Simulation summary

V3Ta2WC6 (#99)
functional: r²SCAN+SOC
density of states within about 0.4 eV of the Fermi level: 0.457 states/eV per atom